Crystal  Space group  Case  Theory  Remark  Result
wurtzite AlN  -  K substitutional on Al  DD-RSH-CAM  this charge state isn't settled  nearest-neighbour K–N distance, charge state +2 2.33 Å; off-center displacement of K (charge state +2) 0.02 Å; nearest-neighbour K–N distance, charge state +1 2.32 Å; off-center displacement of K (charge state +1) 0.08 Å; nearest-neighbour K–N distance, charge state -1 2.29 Å; off-center displacement of K (charge state -1) 0.19 Å
β-Si3N4  P63/m  K on Si's site  r2SCAN meta-GGA  this charge state isn't settled  nearest-neighbour K–N distance, charge state -3 2.43 Å; off-center displacement of K (charge state -3) 2.33 Å
hexagonal BN  -  K substitutional on B  HSE06 hybrid DFT  this charge state isn't settled  nearest-neighbour K–N distance, charge state -2 2.40 Å; off-center displacement of K (charge state -2) 1.12 Å
wurtzite GaN  P63mc  interstitial K  r2SCAN meta-GGA  -  nearest-neighbour K–N distance, charge state +1 2.24 Å